Computed values

Q: What does WC give for LiMgSn [P63/mmc]?
A: The density of states within about 0.2 eV of the Fermi energy is 0.422 states/eV per atom.